{"formula": "amorphous InGaZnO₄ quenched at 270 K/ps", "case": "O atom (bonded to 2 In, 1 Ga and 1 Zn; 3.30 Å from the defect) at interstitial H (charge -1; as H on metal; nearest metals In at 1.8 Å, Zn at 2.0 Å, Zn at 2.5 Å, Ga at 3.2 Å and Zn at 3.2 Å)", "xc": "LAK on r2SCAN geometries", "remark": "such values missed their lab check; a learned potential made the glass; usually not the lowest form at this charge; includes a lasting rearrangement of the glass; the sign means little, as η is near 1", "¹⁷O NMR quadrupolar coupling parameter C_Q [MHz]": -1.62}
{"formula": "amorphous In-Ga-Zn oxide (In:Ga:Zn = 1:4:1)", "case": "O atom (bonded to 2 In and 1 Ga at 1.89 to 2.16 Å), defect-free, quenched sample 2", "xc": "HSE06 on r2SCAN geometries", "remark": "such values missed their lab check; a learned potential made the glass", "¹⁷O NMR quadrupolar coupling parameter C_Q [MHz]": 5.46}
{"formula": "a-GaZnO (Ga:Zn = 1:1)", "case": "O atom (bonded to 1 Ga and 3 Zn; 3.63 Å from the defect) at interstitial H (charge -1; as a hydroxyl; nearest metals Ga at 2.3 Å, Zn at 2.5 Å, Zn at 2.8 Å, Zn at 2.9 Å and Zn at 3.0 Å)", "xc": "r2SCAN", "remark": "such values missed their lab check; a learned potential made the glass; metals trap two of the electrons, and in HSE06 such forms are almost never as stable as charge +1; includes a lasting rearrangement of the glass", "¹⁷O NMR quadrupolar coupling parameter C_Q [MHz]": -1.37, "ηQ": 0.63}
{"formula": "amorphous In-Ga-Zn-O (In:Ga:Zn = 2:2:1)", "case": "O atom (bonded to 2 In and 1 Ga; to 1 In and 2 Ga without the defect; 3.32 Å from the defect) at interstitial H (charge -1; as a hydroxyl; nearest metals Zn at 2.5 Å, In at 2.6 Å, In at 2.6 Å, Zn at 2.9 Å and Ga at 3.0 Å)", "xc": "r2SCAN", "remark": "such values missed their lab check; a learned potential made the glass; metals trap two of the electrons, and in HSE06 such forms are almost never as stable as charge +1; includes a lasting rearrangement of the glass; the sign means little, as η is near 1", "¹⁷O NMR quadrupolar coupling parameter C_Q [MHz]": 4.28, "ηQ": 0.93}
{"formula": "amorphous In-Ga-Zn-O (In:Ga:Zn = 10:1:1)", "case": "O atom (neighbours Ga at 1.86 Å (which has 4 O), In at 2.06 Å (5 O), In at 2.17 Å (3 O); 3.22 Å from the defect) at an O vacancy (charge 0; the missing O was bonded to 3 In; nearest metals In at 1.4 Å, In at 2.1 Å, In at 2.2 Å, In at 3.2 Å and In at 3.6 Å)", "xc": "LAK on r2SCAN geometries", "remark": "such values missed their lab check; a learned potential made the glass", "¹⁷O NMR quadrupolar coupling parameter C_Q [MHz]": 5.63, "ηQ": 0.38}
{"formula": "amorphous In-Ga-Zn-O (In:Ga:Zn = 5:1:3)", "case": "O atom (bonded to 2 In, 1 Ga and 1 Zn at 1.98 to 2.18 Å), sample 3, generated by quenching, no defect introduced", "xc": "LAK on r2SCAN geometries", "remark": "such values missed their lab check; a learned potential made the glass", "¹⁷O NMR quadrupolar coupling parameter C_Q [MHz]": 1.65}
{"formula": "amorphous In-Ga-Zn-O (In:Ga:Zn = 2:1:1)", "case": "O atom (bonded to 3 In and 1 Ga; 3.90 Å from the defect) at interstitial H (charge -1; as H on metal; nearest metals In at 1.8 Å, Ga at 2.6 Å, Zn at 2.7 Å, Zn at 2.7 Å and In at 2.7 Å)", "xc": "r2SCAN", "remark": "such values missed their lab check; a learned potential made the glass; usually not the lowest form at this charge; includes a lasting rearrangement of the glass", "¹⁷O NMR quadrupolar coupling parameter C_Q [MHz]": 2.58, "ηQ": 0.83}
{"formula": "amorphous In-Ga-Zn oxide (In:Ga:Zn = 3:1:1)", "case": "O atom (bonded to 2 In and 1 Ga at 1.86 to 2.08 Å), defect-free, quenched sample 1", "xc": "LAK on r2SCAN geometries", "remark": "such values missed their lab check; a learned potential made the glass", "¹⁷O NMR quadrupolar coupling parameter C_Q [MHz]": 5.00}
{"formula": "amorphous In-Ga-Zn oxide (In:Ga:Zn = 2:1:3)", "case": "O atom (bonded to 2 Ga and 1 Zn; to 1 In, 2 Ga and 1 Zn without the defect; 2.49 Å from the defect) at an O vacancy (charge +2; the missing O was bonded to 2 In and 2 Zn; nearest metals Zn at 2.5 Å, Zn at 2.5 Å, In at 2.5 Å, In at 3.0 Å and Zn at 3.1 Å)", "xc": "r2SCAN", "remark": "such values missed their lab check; a learned potential made the glass", "¹⁷O NMR quadrupolar coupling parameter C_Q [MHz]": 3.28, "ηQ": 0.54}
{"formula": "a-InZnO (In:Zn = 2:1)", "case": "O atom (bonded to 2 In and 2 Zn; 3.98 Å from the defect) at an O vacancy holding two H (charge +2; as one H on metal and a hydroxyl; the missing O was bonded to 2 In and 2 Zn; nearest metals In at 2.0 Å, Zn at 2.1 Å, In at 2.7 Å, Zn at 3.3 Å and Zn at 3.4 Å)", "xc": "LAK on r2SCAN geometries", "remark": "such values missed their lab check; a learned potential made the glass", "¹⁷O NMR quadrupolar coupling parameter C_Q [MHz]": 1.84}
{"formula": "amorphous In-Ga-Zn-O (In:Ga:Zn = 1:3:2)", "case": "O atom (bonded to 2 Ga and 1 Zn; 3.90 Å from the defect) at interstitial H (charge +1; as a hydroxyl; nearest metals Ga at 2.3 Å, Zn at 2.4 Å, Ga at 3.3 Å, Zn at 3.3 Å and Zn at 3.4 Å)", "xc": "LAK on r2SCAN geometries", "remark": "such values missed their lab check; a learned potential made the glass", "¹⁷O NMR quadrupolar coupling parameter C_Q [MHz]": 3.64}